Calculated properties

r2SCAN gives Sr2Au3Al in Fmmm a permittivity at 633 nm (ε1) of -9.3 and a permittivity at 633 nm (ε2) of 12.
r2SCAN predicts that NaAlSi₃O₈ in Pc has an electrons per atom (filled shells, Al 3p) of 0.7, a band centre from the valence band top (filled shells, Al 3p) of -3.19 eV, an electrons per atom (filled shells, Si 3p) of 0.9, a band centre from the valence band top (filled shells, Si 3p) of -4.32 eV, an electrons per atom (filled shells, O 2p) of 5.2 and a band centre from the valence band top (filled shells, O 2p) of -2.46 eV.
r2SCAN predicts that SrCu₄Au₃O₁₂ in Im3̄ has a magnetisation of 0.049 T and a spin polarisation at Fermi level of -54 %.
r2SCAN gives Cs₃ErF₆ in C2/m a formation energy of -3.59 eV/atom.
r2SCAN predicts that Fe₅Co₂ in I4/mmm has a net magnetic moment of 2.45 μB/atom.
r2SCAN+rVV10 predicts that BaPdThSe3 in Cmcm has a mean Bader basin volume (Ba) of 26.4 Å³, a mean Bader basin volume (Pd) of 21.1 Å³, a mean Bader basin volume (Th) of 21.4 Å³ and a mean Bader basin volume (Se) of 30.3 Å³.
HSE06 predicts that RaHI in P4/nmm has a calculated band gap of 3.83 eV.
r2SCAN predicts that UCo₂Ge₂ in I4/mmm has a shear modulus of 70.4 GPa, a Young's modulus of 180 GPa, a Poisson ratio of 0.28, a density of 10.4 g/cm³, a hydrostatic bulk modulus of 134 GPa and a universal anisotropy index of 0.08.
r2SCAN gives Sr2MgZn3Sn4 in P-4m2 a nearest neighbours (Zn–Sn) of 2.62 Å, a nearest neighbours (Mg–Sn) of 2.84 Å and a nearest neighbours (Sr–Zn) of 3.54 Å.
r2SCAN predicts that YGa₆Al₅ in Cmmm has a permittivity at 633 nm (ε1) of -40 and a permittivity at 633 nm (ε2) of 36.
r2SCAN+rVV10 predicts that K2MnGeSe4 in I-42m has a field gradient Vzz (K) of 2.50 ×10²¹ V/m², a field gradient's asymmetry (K) of 0.37, a quadrupole coupling size (K) of 3.64 MHz, a highest NQR line (K) of 1.86 MHz, a field gradient Vzz (Mn) of -2.91 ×10²¹ V/m² and a field gradient's asymmetry (Mn) of 0.00.
HSE06 predicts that BiP₅O₁₄ in Pnma has a calculated least direct gap of 7.08 eV, a calculated band gap with spin-orbit coupling of 5.86 eV and a calculated least direct gap with spin-orbit coupling of 5.87 eV.
r2SCAN+rVV10 gives Mg₂InBi₂ in P4/mbm a width of hyperbolic range of 0.00 eV and a mean interband ε2 from 800 to 2500 nm of 33.
r2SCAN gives Ta5Cu4Ge4 in I4/m an elastic constant (C11) of 292 GPa, an elastic constant (C12) of 155 GPa, an elastic constant (C13) of 143 GPa, an elastic constant (C33) of 291 GPa, an elastic constant (C44) of 117 GPa and an elastic constant (C66) of 95.3 GPa.
r2SCAN predicts that NbRuCuSn in F4̄3m (remark: elastically unstable) has a density of 9.88 g/cm³.
r2SCAN predicts that Rb3Tl(SeO4)2 in P-3m1 has an energy above hull of 19 meV/atom, a cohesive energy of 3.66 eV/atom, a density of 4.57 g/cm³ and a formation energy with spin-orbit coupling of -1.354 eV/atom.
r2SCAN gives Cs₃BaCa₂H₉ in P3̄m1 a nearest neighbours (Ca–H) of 2.25 Å, a nearest neighbours (Ba–H) of 2.58 Å and a nearest neighbours (Cs–H) of 3.34 Å.
r2SCAN predicts that LiPaTa₂O₈ in C2/m has a formation energy of -3.18 eV/atom.
r2SCAN+U+rVV10 gives RbAgMnBr₆ in P312 a mean Bader charge (Rb) of 0.86 e, a mean Bader charge (Ag) of 0.73 e, a mean Bader charge (Mn) of 1.38 e and a mean Bader charge (Br) of -0.50 e.
r2SCAN+rVV10 predicts that Sr₃GeTe₄ in Pmn2₁ has a hole mass (along a) of 0.60 m_e, a hole mass (along c) of 1.1 m_e and a hole mass (along b) of 2.1 m_e.
HSE06 gives CuNiCoO₄ in Imma a sizes of the largest moments within atomic spheres (Ni) of 0.99 μB, a sizes of the largest moments within atomic spheres (Cu) of 0.75 μB and a sizes of the largest moments within atomic spheres (O) of 0.10 μB.
r2SCAN gives CaCrCoP₂ in I4̄m2 a shear modulus of 47.2 GPa, a Young's modulus of 114 GPa, a Poisson ratio of 0.21, a density of 4.45 g/cm³, a hydrostatic bulk modulus of 57.4 GPa and a universal anisotropy index of 2.1.
r2SCAN gives Ho2Mo2C3 in C2/m an electrons per atom (filled shells, Ho 5d) of 2.0, an electrons per atom (filled shells, Mo 4d) of 5.0, a band centre from the Fermi level (filled shells, Mo 4d) of -3.36 eV, an electrons per atom (filled shells, C 2p) of 3.2 and a band centre from the Fermi level (filled shells, C 2p) of -3.69 eV.
r2SCAN predicts that Pd2InSi in Pmmn has a width of hyperbolic range of 0.00 eV and a mean interband ε2 from 800 to 2500 nm of 29.